Computed values

Calculations on interstitial O near the interface of amorphous Al2O3 on amorphous InGaZnO4 (2.3 Å into the amorphous InGaZnO4 from interface 1, bonded to 2 O at charge +2, bonded to 2 Ga + 1 Zn at charge -2) with TASK (remark: one site in one model; one charge is only metastable; the glass itself may hold the carrier; the defect moves or rebonds away from this site; the same calculation in HSE06 missed its lab check) yield an Et − Ev (+1/0), a-InGaZnO₄ of -0.23 eV.